Computed values

PBEsol on r²SCAN geometries predicts that Au on W's site in amorphous W36Si14N50 (mean over sites) (remark: not checked against measurements; a learned potential made the glass; only 2 sites gave a value; sites were chosen for an easy hop of the host's atom) has a barrier to hop into a neighbouring W vacancy of 1.02 eV.
RPBE on r²SCAN geometries predicts that substitutional palladium on an tungsten site in a-W4N (unweighted average over sites) (remark: not checked against measurements; a learned potential made the glass; sites were chosen for an easy hop of the host's atom) has a barrier to hop into a neighbouring W vacancy of 0.45 eV.
RPBE on r²SCAN geometries gives substitutional bismuth on an tungsten site in a-W50Si20N30 (unweighted average over sites) (remark: not checked against measurements; a learned potential made the glass; other atoms move most in some hops; only 1 site gave a value; sites were chosen for an easy hop of the host's atom) a barrier to hop into a neighbouring W vacancy of 1.23 eV.